| formula | symmetry | case | functional | remark | result |
|---|---|---|---|---|---|
| RuSi | Pm-3m | Y on Ru's site, rich limits set by the pure elements or spontaneous vacancies, ignoring other compounds | r²SCAN | not checked against measurements; may not be converged with the cell's size | Y impurity formation energy in the Ru-rich limit, referenced to bulk Y 3.06 eV; Y impurity formation energy in the Si-rich limit, referenced to bulk Y 2.79 eV |
| Ru₂Al₃ | I4/mmm | Re-on-Al substitution (Re_{Al}), lowest-energy inequivalent site | PBEsol on r2SCAN geometries | not checked against measurements | Re impurity formation energy, referenced to bulk Re and bulk Al 1.73 eV |